When an antiparallel bilayer of MoSi2N4 in AbBcBbA BaAcAaB stacking (sites lettered from the bottom, anions in capitals) is calculated with HSE06 on r2SCAN+rVV10 geometries (remark: not checked against measurements), the computed E_gap is 2.33 eV.

We ran r²SCAN on the hcp Ru(0001) / 3 atomic planes of Ta-terminated rock-salt TaN(111) / CsCl-type NiAl(110) junction (listed from the bottom up, matched at 21:16:11 surface cells, strained by up to 2.9%, each crystal's close-packed rows turned from the last one's by 11° then 11°) (remark: an idealized interface) and found that its bottom Ru net Bader charge per unit interface area is -5.7 e/nm², its total Bader net charge of the TaN divided by cross-sectional area is 7.2 e/nm² and its Q_Bader/A of the upper NiAl is -1.5 e/nm².

We ran r2SCAN+rVV10 on Si dangling-bond defect of the N_2O≡Si type near the interface of Si₄O₅N₂ on Si(001) (1.9 Å into the amorphous Si4O5N2 from interface 1, total charge 0, reaction: Si• + H2O → Si-OH + H) (remark: one path at one site in one model; an end point may not be fully relaxed; more than one step, with one saddle converged; the path dips below its start; not checked against measurements) and found that its forward energy barrier is 0.53 eV.

When a 180° ferroelectric domain wall lying in the (112̄0) plane of wurtzite Al₀.₈₃₃B₀.₁₆₇N (the armchair inversion boundary, one random arrangement of 240 sites) is calculated with r2SCAN+rVV10, the single-domain lattice constant a is 3.027 Å and the single-domain lattice constant c is 4.836 Å.

We ran HSE on the Cuᵢ defect in GaP (in the lowest form on its migration path) (remark: not checked against measurements) and found that its triply degenerate eigenvalue of the elastic dipole tensor (q = +1, EF = Ev, > 0 for dilatation of the crystal) is 5.1 eV.

We ran r²SCAN on a Ga atom (with a share of the trapped electrons; neighbours O at 1.89, 1.90 and 1.96 Å; nearest metal Zn at 2.52 Å; 1.57 Å from the defect) at an O vacancy (charge 0; the missing O was bonded to 1 Ga and 2 Zn; nearest metals Ga at 1.6 Å, Zn at 1.7 Å, Zn at 2.4 Å, Zn at 2.8 Å and Zn at 2.8 Å) in amorphous gallium-zinc oxide (1:5 Ga:Zn) (remark: not checked against measurements; a learned potential made the glass; with the core hole its sign may differ) and found that its initial-state ΔBE(Ga 1s) vs. the Ga mean in the defect-free film is -0.23 eV and its change in the atom's initial-state Ga 1s binding energy on introducing the defect is -0.02 eV.

When a stack of α-In2Se3-type In2S3 (fourfold side down), α-In2Se3-type In2S3 (fourfold side down) and α-In2Se3-type In2S3 (fourfold side up) (bottom to top) in AbBcA BaAcB AcBbA stacking (sites lettered from the bottom, anions in capitals) is calculated with r2SCAN+rVV10 (remark: not checked against measurements; rough, as the gap is nearly or fully closed), the E_VBM − E_vac (top-side vacuum, k at 0.39 of Γ→K) is -5.634 eV, the contribution of layer 1 from the bottom to the valence band maximum is 0.00 %, the contribution of layer 2 from the bottom to the valence band maximum is 52 %, the contribution of layer 3 from the bottom to the valence band maximum is 48 %, the zone-center conduction-band minimum (CBM) measured from the upper-surface vacuum level is -5.569 eV and the fraction of the CBM probability density in layer 1 from the bottom is 94 %.

We ran r²SCAN on interstitial indium diffusion in ferroelectric orthorhombic HfO₂ (path: the lowest for long-range travel along one line, charge +1) (remark: a rival form or path lies close; it may have changed its form; not checked against measurements) and found that its Em at +2% biaxial (001) in-plane strain is 1.264 eV.